Computed values

Within GGA-PBEsol, neutral antisite Ba on the Au sublattice (Ba(Au)) (8-fold site) in Au3BaSi [C2/m] (30-atom cell, from the pure elements) is found to have a formation enthalpy of 0.99 eV. A neutral S interstitial in Ba4Bi2S [C2/m] (28-atom cell, from the pure elements) was studied in r²SCAN, where its formation enthalpy equals -2.02 eV.